Task: estimate the PET-OMat-S (machine-learned potential) result for BaCu2P2 (P4/nmm, no. 129).
Answer: lowest optical phonon at the zone centre (negative if imaginary) 68.44 cm⁻¹

Q: What does PBEsol give for potassium hexafluoroaluminate (K3AlF6) (R-3, no. 148)?
A: The lowest optical phonon at the zone centre (negative if imaginary) is 44.78 cm⁻¹.

Task: estimate the PET-OMat-S (machine-learned potential) result for In4Al3N2P5 (R3m).
Answer: lowest optical phonon at the zone centre (negative if imaginary) 33.32 cm⁻¹

Q: What does rigid-ion Morse (force field) give for ordered Mg0.2Zn0.8O (Immm, no. 71)?
A: The lowest optical phonon at the zone centre (negative if imaginary) is 135.6 cm⁻¹.

Q: What does SevenNet-l3i5 (machine-learned potential) give for NaLiSnTeO6 (R3, no. 146)?
A: The lowest optical phonon at the zone centre (negative if imaginary) is 126.9 cm⁻¹.

Q: What does PET-OMAD-S (machine-learned potential) give for Bi2YS4Cl (C2/m, no. 12)?
A: The lowest optical phonon at the zone centre (negative if imaginary) is 36.97 cm⁻¹.

Q: What does PET-OMat-S (machine-learned potential) give for Ni3Au2AgPb2 (Amm2, no. 38)?
A: The lowest optical phonon at the zone centre (negative if imaginary) is 32.35 cm⁻¹.

Task: estimate the PBEsol result for SrGe2Te3 (Immm, no. 71).
Answer: lowest optical phonon at the zone centre (negative if imaginary) -95.08 cm⁻¹

Task: estimate the PET-OMat-S (machine-learned potential) result for Pt5Ag3 (Amm2, no. 38).
Answer: lowest optical phonon at the zone centre (negative if imaginary) 70.45 cm⁻¹

Q: What does MACE-MPA-0 (machine-learned potential) give for WRu8 (I4/mmm, no. 139)?
A: The lowest optical phonon at the zone centre (negative if imaginary) is 98.55 cm⁻¹.

Task: estimate the MACE-MPA-0 (machine-learned potential) result for Hf4AlC2As (P-6m2, no. 187).
Answer: lowest optical phonon at the zone centre (negative if imaginary) 58.01 cm⁻¹

Task: estimate the MACE-MPA-0 (machine-learned potential) result for Ga3Al4As4Sb3 (R3m, no. 160).
Answer: lowest optical phonon at the zone centre (negative if imaginary) 28.29 cm⁻¹

Q: What does PBEsol give for Hf2CrMn (Fm-3m, no. 225)?
A: The lowest optical phonon at the zone centre (negative if imaginary) is 141.8 cm⁻¹.

Q: What does r²SCAN give for Li2ZnSiTe4 (I-4, no. 82)?
A: The lowest optical phonon at the zone centre (negative if imaginary) is 47.65 cm⁻¹.

Q: What does SevenNet-0 (machine-learned potential) give for In8N2AsP3Sb2 (C2, no. 5)?
A: The lowest optical phonon at the zone centre (negative if imaginary) is 37.06 cm⁻¹.

Task: estimate the rVV10 result for WMo2TiSe8 (P3m1).
Answer: lowest optical phonon at the zone centre (negative if imaginary) 14.23 cm⁻¹

Q: What does SevenNet-l3i5+D3(BJ) (machine-learned potential) give for C26H8I2F14N2O4 (P-1, no. 2)?
A: The lowest optical phonon at the zone centre (negative if imaginary) is 29.43 cm⁻¹.

Task: estimate the r2SCAN+D3(BJ) result for C6H2B2Cl2O4 (P-1, no. 2) (at 6 GPa).
Answer: lowest optical phonon at the zone centre (negative if imaginary) 109.6 cm⁻¹

Q: What does PBEsol give for Cd3SnSe3Te (Amm2)?
A: The lowest optical phonon at the zone centre (negative if imaginary) is 32.05 cm⁻¹.

Task: estimate the SevenNet-0 (machine-learned potential) result for Mn4Fe5Si3 (Imm2).
Answer: lowest optical phonon at the zone centre (negative if imaginary) 65.57 cm⁻¹

Task: estimate the PBEsol result for Nb3P4 (Immm, no. 71).
Answer: lowest optical phonon at the zone centre (negative if imaginary) -204.2 cm⁻¹

Task: estimate the MACE-MPA-0 (machine-learned potential) result for Rb6Bi2SC4O16 (Fd-3).
Answer: lowest optical phonon at the zone centre (negative if imaginary) -50.99 cm⁻¹

Q: What does rVV10 give for C7H10O5 (P21) (at 1 GPa)?
A: The lowest optical phonon at the zone centre (negative if imaginary) is 57.21 cm⁻¹.

Q: What does PET-OMat-S (machine-learned potential) give for ordered Sr0.8Ca0.2S (I4/mmm, no. 139)?
A: The lowest optical phonon at the zone centre (negative if imaginary) is 53.97 cm⁻¹.